amorphous Al2O3 sandwiched between W(110) electrodes with 6.2 additional O atoms/nm², Al atom (bonded to 4 O at 1.75 to 1.91 Å and 1 F at 1.81 Å; bonded to the added F; 3.0 Å into the amorphous Al2O3 from the electrode's outer plane) at F on O's site (1.8 Å into the amorphous Al2O3 from the electrode's outer plane) in a stack | PBEsol ΔSCF on r²SCAN geometries (remark: atoms' shifts narrowly missed their lab check; one small model of the interface; the stack has a lower, rebuilt form; includes a wider rearrangement of the stack; atoms move off their sites; the frozen core made Al's shifts 12% off in test molecules) | core-level Al 2p binding-energy shift (relative to the same atom without the defect) 0.03 eV | initial-state part of the Al 2p shift (relative to the same atom without the defect) -0.01 eV | final-state (screening) part of the Al 2p shift (relative to the same atom without the defect) 0.04 eV
commensurately strained Al0.25Ga0.75N on (0001) GaN, Al atom (bonded to 3 N at 1.88 to 1.90 Å; 1.9 Å from the defect's centre; 3.6 Å into the Al0.25Ga0.75N from the interface at the N face (000-1) of GaN) at an N vacancy (charge 0; spin moment 1 μB; 4.1 Å into the Al0.25Ga0.75N from the interface at the N face (000-1) of GaN) in a stack | PBEsol ΔSCF on HSE06 geometries (remark: atoms' shifts narrowly missed their lab check; one small model of the interface; the alloy is an ordered stand-in; the mean of any spin-split line; includes a move of the unpaired electrons, which photoemission may not show; the frozen core made Al's shifts 12% off in test molecules) | core-level Al 2p binding-energy shift (relative to the same atom without the defect) 0.04 eV
corundum (alumina), O-site C, charge +4, atom: Al with 5 O at 1.73 to 2.26 Å and 1 C at 2.16 Å, 2.1 Å from the defect | PBEsol ΔSCF on r²SCAN geometries (remark: such values missed their lab check, which had only other elements; metastable, as the same atoms form a lower defect) | core-level Al 2p binding-energy shift (relative to the perfect crystal) 1.96 eV
rhombohedral LaAlO3 in R-3c, vacancy of O next to interstitial H, charge +1, atom: Al with 5 O at 1.83 to 1.88 Å, 2.0 Å from the defect | PBEsol ΔSCF on r²SCAN geometries (remark: such values missed their lab check, which had only other elements; the H fills the vacancy) | core-level Al 2p binding-energy shift (relative to the perfect crystal) 0.16 eV
Ti3AlC(001)/a-HfO2/Ti3AlC(001) stack, Al atom (bonded to 1 N at 2.07 Å and 5 Ti at 2.65 to 3.00 Å; bonded to the added N; in the electrode's outer plane) at interstitial N (0.3 Å outside the electrode's outer plane) in a stack | r²SCAN ΔSCF (remark: atoms' shifts narrowly missed their lab check; one small model of the interface; the stack's own moments are left out; the frozen core made Al's shifts 12% off in test molecules) | core-level Al 2p binding-energy shift (relative to the same atom without the defect) 0.50 eV
amorphous Al2O3 between Mo(110) electrodes with 6.2 more O per nm², Al atom (bonded to 4 O at 1.77 to 1.88 Å; 2.6 Å from the defect's centre; 2.5 Å into the amorphous Al2O3 from the electrode's outer plane) at H on O's site (1.0 Å outside the electrode's outer plane) in a stack | PBEsol ΔSCF on r²SCAN geometries (remark: atoms' shifts narrowly missed their lab check; one small model of the interface; the stack has a lower, rebuilt form; the frozen core made Al's shifts 12% off in test molecules) | core-level Al 2p binding-energy shift (relative to the same atom without the defect) -0.14 eV | initial-state part of the Al 2p shift (relative to the same atom without the defect) 0.05 eV | final-state (screening) part of the Al 2p shift (relative to the same atom without the defect) -0.19 eV
Al2O3/Al0.25Ga0.75N(0001) stack, Al atom (bonded to 4 O at 1.86 to 2.08 Å; 1.6 Å from the defect's centre; 4.1 Å into the amorphous Al2O3 from the interface at the Ga face (0001) of Al0.25Ga0.75N) at an O vacancy (charge 0; 3.6 Å into the amorphous Al2O3 from the interface at the Ga face (0001) of Al0.25Ga0.75N) in a stack | r²SCAN ΔSCF on HSE06 geometries (remark: atoms' shifts narrowly missed their lab check; one small model of the interface; the glass has partly ordered; the frozen core made Al's shifts 12% off in test molecules; includes this model's interface dipole) | core-level Al 2p binding-energy shift (relative to the mean line inside the Al0.25Ga0.75N without the defect) 0.37 eV
Al2O3/GaN(0001) stack, Al atom (bonded to 4 O at 1.76 to 1.80 Å; 2.5 Å from the defect's centre; 1.6 Å into the amorphous Al2O3 from the interface at the N face (000-1) of GaN) at an N vacancy (charge +1; 0.9 Å into the GaN from the interface at the N face (000-1) of GaN) in a stack | r²SCAN ΔSCF on HSE06 geometries (remark: atoms' shifts narrowly missed their lab check; one small model of the interface; the glass has partly ordered; the frozen core made Al's shifts 12% off in test molecules) | core-level Al 2p binding-energy shift (relative to the mean line inside the amorphous Al2O3 without the defect) 0.89 eV